DFT results

Within r2SCAN+rVV10 with HSE06 band edges, a lanthanum substitutional on calcium (LaCa) in orthorhombic BaCaMgAsP (Cmc2_1) (at the defect's most favorable μ limit) (remark: further charges may be stable) is found to have a midgap formation energy of -0.02 eV.
A vacancy of O next to a vacancy of Si in α-quartz SiO2 (P3221) was studied in hybrid DFT (HSE06) (remark: v_O–v_Si(-2) may not be converged; the host may rearrange around v_Si(-2)), where its binding energy Eb (positive if bound) for v_{O}⁰ + v_{Si}²⁻ ⇌ (v_{O}–v_{Si})²⁻ equals 5.70 eV.
Within hybrid DFT (HSE06), monoclinic BaSF(111) (C2/m) (SF-terminated, with 2 Ba beneath, from the bulk band edges) is found to have a valence band maximum below the vacuum level of 4.95 eV.
A random alloy of CdSiAs1.786P0.214 (I-42d) was studied in DFT (r2SCAN), where its average Cd–As nearest-neighbor distance equals 2.65 Å, its average Cd–P nearest-neighbor distance equals 2.59 Å, its average Si–As nearest-neighbor distance equals 2.36 Å and its average Si–P nearest-neighbor distance equals 2.27 Å.
N on O's site next to a vacancy of Al in theta-Al2O3 (C2/m) was studied in hybrid DFT (HSE06) (remark: N_O–v_Al(+4) may not be converged; N_O–v_Al can rearrange into a lower defect; v_Al(+2) can rearrange into a lower defect; the host may rearrange around v_Al(+2)), where its binding energy Eb (positive if bound) for EF at the VBM equals 6.34 eV.
A (100)-oriented surface of monoclinic ethylenediammonium tetrachlorocadmate (C2H10CdCl4N2) (P2_1/c) (terminated by a half layer of Cd, with Cl beneath, from the bulk band edges) was studied in hybrid DFT (HSE06), where its CBM depth below vacuum equals 3.36 eV.
A scandium self-interstitial (Sc_{i}) in orthorhombic Sc2SeS2 (Immm) (at the defect's most favorable μ limit) was studied in r2SCAN with HSE06 band edges (remark: further charges may be stable), where its midgap formation energy equals -1.04 eV.
A missing tin atom (VSn) in tetragonal ordered MgSn0.5Si0.5P2 (I-4) was studied in r2SCAN with HSE06 band edges (remark: further charges may be stable), where its PL band width W(300 K) for electron capture by the +1 state equals 0.43 eV.
Within hybrid DFT (HSE06), a random alloy of LaTi0.75Ga0.25O3 (Pnma) is found to have a theoretical E_gap of 2.06 eV.
Within r2SCAN with HSE06 band edges, a chromium substitutional on platinum (CrPt) in cubic PtIn6Ge2O9 (Fm-3m) (at the defect's most favorable μ limit) is found to have a formation energy (charge +1, Fermi level at VBM) of 3.42 eV, a formation energy (charge 0, Fermi level at VBM) of 4.12 eV, a formation energy (charge -1, Fermi level at VBM) of 5.01 eV and a formation energy (charge -2, Fermi level at VBM) of 8.10 eV.
Within r2SCAN+rVV10 with HSE06 band edges, a missing sulfur atom (VS) in tetragonal Sr3Te2S (I4/mmm) (remark: further charges may be stable) is found to have a PL band width W(300 K) for electron capture by the +2 state of 0.37 eV.
Within hybrid DFT (HSE06), a missing barium atom (VBa) in monoclinic Ba2CaAl2As4 (C2/m) is found to have an acceptor ionization energy (0/-) of 0.04 eV, an Ec − ε(0/-) of 0.80 eV, an ε(-/2-) − Ev of 0.14 eV and an Ec − ε(-/2-) of 0.70 eV.
A nitrogen substitutional on sulfur (NS) in chalcopyrite silver thiogallate was studied in r2SCAN with HSE06 band edges, where its no. of unpaired e⁻ (charge 0) equals 1 and its no. of unpaired e⁻ (charge -1) equals 0.00.
cubic TaMnRuRh(110) (F-43m) (TaMnRuRh-terminated, with TaMnRuRh beneath) was studied in DFT (r2SCAN), where its displacement of surface tantalum atoms away from the middle of the slab equals -0.12 Å, its displacement of surface manganese atoms away from the middle of the slab equals 0.21 Å, its displacement of surface ruthenium atoms away from the middle of the slab equals -0.12 Å and its displacement of surface rhodium atoms away from the middle of the slab equals -0.12 Å.
Within DD-RSH-CAM, interstitial H in BaPd(PO4)2 (C2/m) (remark: further charges may be stable) is found to have an ε(+/0) − Ev of 2.49 eV and a donor ionization energy (+/0) of 1.87 eV.
As on Si's site next to interstitial C in diamond cubic Si (Fd-3m) was studied in hybrid DFT (HSE06), where its binding energy Eb (positive if bound) for As_{Si}⁺ + C_{i}⁰ ⇌ (As_{Si}–C_{i})⁺ equals 0.21 eV, its binding energy Eb (positive if bound) for As_{Si}⁺ + C_{i}⁻ ⇌ (As_{Si}–C_{i})⁰ equals 0.55 eV and its binding energy Eb (positive if bound) for As_{Si}⁺ + C_{i}⁻ + e⁻ ⇌ (As_{Si}–C_{i})⁻ equals 0.87 eV.
A fluorine substitutional on selenium (FSe) in trigonal molybdenum sulfide selenide (MoSeS) (P-3m1) was studied in r2SCAN+rVV10 with HSE06 band edges, where its ZPL position for electron capture by a center of charge +1 equals 0.81 eV, its dFC (electron capture, initial charge state +1) equals 0.30 eV, its avg. phonon energy (e⁻ capture at q = +1) equals 25 meV, its lower limit of the Huang-Rhys parameter for electron capture at q = +1 equals 11.7, its classical electron capture barrier ΔEb (initial charge +1) equals 0.22 eV and its emission peak energy for radiative electron capture in charge state +1 equals 0.51 eV.
V on Mg's site in MgCd4Se5 (I-4) was studied in r2SCAN+rVV10 with HSE06 band edges, where its zero-phonon line energy E_ZPL for capture of a hole by the defect with charge 0 equals 1.63 eV, its structural relaxation energy after a defect of charge 0 captures a hole equals 0.33 eV, its average phonon energy ⟨ħω⟩ for hole trapping at a defect of charge 0 equals 21 meV, its lower limit of the Huang-Rhys parameter for hole capture at q = 0 equals 15.4, its classical barrier for nonradiative hole capture in charge state 0 equals 1.32 eV and its emission peak energy for radiative hole capture in charge state 0 equals 1.31 eV.
A calcium substitutional on cesium (CaCs) in monoclinic CsOH·3H2O (P2_1/c) was studied in hybrid DFT (HSE06), where its ε(+/0) − Ev equals 6.01 eV and its donor ionization energy (+/0) equals 0.50 eV.
Within hybrid DFT (HSE06), orthorhombic LaSi2P6(110) (Cmc2_1) (P-terminated, with 2 P beneath, from the bulk band edges) is found to have a valence band maximum below the vacuum level of 5.25 eV.
Within DFT (r2SCAN), a random alloy of Nb3Se2S2 (P63/m) is found to have an average Nb–Se nearest-neighbor distance of 2.66 Å and an average Nb–S nearest-neighbor distance of 2.56 Å.
Within DFT (r2SCAN), a nitrogen substitutional on oxygen complexed with a silicon substitutional on zirconium (NO–SiZr) in monoclinic zirconium dioxide (remark: N_O–Si_Zr(+5) can rearrange into a lower defect; N_O–Si_Zr(+5) may not be converged; N_O–Si_Zr(+4) has rearranged away from the named sites) is found to have an ε(5+/4+) − Ev of 0.27 eV.
cubic LiMg2Tl(100) (Fm-3m) (terminated by a half layer of Mg, with LiTl beneath) was studied in DFT (r2SCAN), where its workfunction equals 3.45 eV.
Within r2SCAN with HSE06 band edges, tetragonal K2Na4Be2O5 (P4_2/mnm) (remark: only lower bounds) is found to have a p-type Fermi-level pinning energy relative to the valence band maximum of -0.21 eV and an n-type Fermi-level limit below the conduction band edge of 0.26 eV.